Within HSE06 hybrid DFT, La2FeC2 in Pnma is found to have a calculated band gap of 0.0 eV.